Calculated properties

We ran RPBE on rescaled PBEsol geometries on the [-12-10] step on the (10-10) surface of Ru (ruthenium metal) [P6_3/mmc] (unreconstructed, terrace ending in a close pair of planes, one layer high, from the vicinal (20-21) surface with terraces 8.5 Å wide, lowest-energy edge termination in PBEsol, whose least coordinated atom is Ru with 8 neighbours) (remark: such dipoles came out smaller than the few measured ones) and found that its step dipole moment per repeat unit (positive when it reduces the work function) is -0.040 D. We ran r²SCAN+rVV10 on rescaled PBEsol geometries on B-steps, running along a close-packed direction with triangular microfacets, on the (111) surface of CoSi2 (cobalt disilicide) (fluorite structure, unreconstructed, terrace ending in a whole Si-Co-Si layer, one layer high, from the vicinal (221) surface with terraces 10.8 Å wide, third lowest-energy edge termination in PBEsol at midway chemical potentials, whose least coordinated atom is Co with 4 neighbours, with 1 fewer Si atom per period than the crystal and its terraces would have) (remark: run without spin, though a magnetic state lies lower; such dipoles came out smaller than the few measured ones) and found that its step dipole moment per repeat unit (positive when it reduces the work function) is 0.583 D. We ran LDA on rescaled PBEsol geometries on the [1-11] step on the (110) surface of W (tungsten) [Im-3m] (unreconstructed, one layer high, from the vicinal (6 5 -1) surface with terraces 14.2 Å wide) (remark: such dipoles came out smaller than the few measured ones) and found that its step dipole moment per repeat unit (positive when it reduces the work function) is 0.143 D. We ran RPBE on rescaled PBEsol geometries on the ledge along [01-1] characteristic of vicinal planes tilted towards (111) from the (211) face of Mo (molybdenum) [Im-3m] (unreconstructed, one layer high, from the vicinal (855) surface with terraces 11.7 Å wide) (remark: rough, as it depends on the slab's thickness; such dipoles came out smaller than the few measured ones) and found that its step dipole moment per repeat unit (positive when it reduces the work function) is 0.102 D. We ran r²SCAN+rVV10 on rescaled PBEsol geometries on the [11-2]-oriented open step edge on the (111) face of Rh (rhodium metal) [Fm-3m] (unreconstructed, one layer high, from the vicinal (465) surface with terraces 13.3 Å wide) (remark: run without spin, though a magnetic state lies lower; such dipoles came out smaller than the few measured ones) and found that its step dipole moment per repeat unit (positive when it reduces the work function) is 0.378 D. When the [11-2]-oriented open step edge on the (111) face of Ir (iridium) [Fm-3m] (unreconstructed, one layer high, from the vicinal (354) surface with terraces 10.8 Å wide) is calculated with LDA on rescaled PBEsol geometries (remark: such dipoles came out smaller than the few measured ones), the step dipole moment per repeat unit (positive when it reduces the work function) is 0.353 D. When the step (edge ∥ [010]) on the (100) surface (Al termination) of NiAl (nickel monoaluminide) [Pm-3m] (unreconstructed, one layer high, from the vicinal (401) surface with terraces 11.4 Å wide, lowest-energy edge termination in PBEsol at midway chemical potentials, whose least coordinated atom is Al with 8 neighbours, with 0.5 fewer Al atoms per period than the crystal and its terraces would have) is calculated with RPBE on rescaled PBEsol geometries (remark: such dipoles came out smaller than the few measured ones), the step dipole moment per repeat unit (positive when it reduces the work function) is -0.141 D. When the step (edge ∥ [011]) on the (100) surface (Al termination) of RuAl (ruthenium aluminide) [Pm-3m] (unreconstructed, one layer high, from the vicinal (2 -1 1) surface with terraces 4.2 Å wide, lowest-energy edge termination in PBEsol at midway chemical potentials, whose least coordinated atom is Al with 6 neighbours, stoichiometric) is calculated with PBEsol (remark: such dipoles came out smaller than the few measured ones), the step dipole moment per repeat unit (positive when it reduces the work function) is -0.618 D. When the [3-31] step on the (110) surface of MoSi2 (molybdenum disilicide) (C11b structure, unreconstructed, one layer high, from the vicinal (3 2 -3) surface with terraces 5.6 Å wide) is calculated with r²SCAN+rVV10 on rescaled PBEsol geometries (remark: such dipoles came out smaller than the few measured ones), the step dipole moment per repeat unit (positive when it reduces the work function) is -0.130 D. When the [1-10] step on the (110) surface of Ta (tantalum metal) [Im-3m] (unreconstructed, one layer high, from the vicinal (3 3 -2) surface with terraces 4.9 Å wide) is calculated with r²SCAN+rVV10 on rescaled PBEsol geometries (remark: such dipoles came out smaller than the few measured ones), the step dipole moment per repeat unit (positive when it reduces the work function) is 0.626 D. We ran RPBE on rescaled PBEsol geometries on B-steps, running along a close-packed direction with triangular microfacets, on the (111) surface of NiSi2 (nickel disilicide) (fluorite structure, unreconstructed, terrace ending in a whole Si-Ni-Si layer, one layer high, from the vicinal (221) surface with terraces 11.0 Å wide, lowest-energy edge termination in PBEsol at midway chemical potentials, whose least coordinated atom is Ni with 6 neighbours, stoichiometric) (remark: such dipoles came out smaller than the few measured ones) and found that its step dipole moment per repeat unit (positive when it reduces the work function) is -0.118 D. We ran r²SCAN+rVV10 on rescaled PBEsol geometries on the triangular-microfaceted close-packed step (B step) between N-terminated (111) terraces of TiN (titanium mononitride) [Fm-3m] (unreconstructed, one layer high, from the vicinal (332) surface with terraces 13.8 Å wide, second lowest-energy edge termination in PBEsol at midway chemical potentials, whose least coordinated atom is N with 2 neighbours, with 0.33 more N atoms per period than the crystal and its terraces would have) (remark: such dipoles came out smaller than the few measured ones) and found that its step dipole moment per repeat unit (positive when it reduces the work function) is -0.141 D. We ran PBEsol on the [1-12] step on the (110) surface of Cu (copper) [Fm-3m] (unreconstructed, one layer high, from the vicinal (7 5 -1) surface with terraces 6.2 Å wide) (remark: rough, as it depends on the slab's thickness; such dipoles came out smaller than the few measured ones) and found that its step dipole moment per repeat unit (positive when it reduces the work function) is 0.025 D. When the close-packed ledges of alternating A and B character on the (0001) surface plane of Co (cobalt) [P6_3/mmc] (unreconstructed, one layer high, from the vicinal (01-16) surface with terraces 6.4 Å wide, mean of two alternating steps) is calculated with PBEsol (remark: such dipoles came out smaller than the few measured ones), the step dipole moment per repeat unit (positive when it reduces the work function) is 0.190 D. We ran r²SCAN+rVV10 on rescaled PBEsol geometries on the [1-10] step on the (110) surface of WSi2 (tungsten disilicide) (C11b structure, unreconstructed, one layer high, from the vicinal (3 3 -2) surface with terraces 11.7 Å wide, third lowest-energy edge termination in PBEsol at midway chemical potentials, whose least coordinated atom is W with 5 neighbours, with 1 fewer Si atom per period than the crystal and its terraces would have) (remark: such dipoles came out smaller than the few measured ones) and found that its step dipole moment per repeat unit (positive when it reduces the work function) is 0.357 D. We ran PBEsol on the [11-2]-oriented open step edge on the (111) face of Al3Sc (scandium trialuminide) (L12 structure, unreconstructed, one layer high, from the vicinal (243) surface with terraces 8.6 Å wide, lowest-energy edge termination in PBEsol at midway chemical potentials, whose least coordinated atom is Sc with 6 neighbours, with 0.33 more Sc atoms per period than the crystal and its terraces would have) (remark: such dipoles came out smaller than the few measured ones) and found that its step dipole moment per repeat unit (positive when it reduces the work function) is 1.394 D.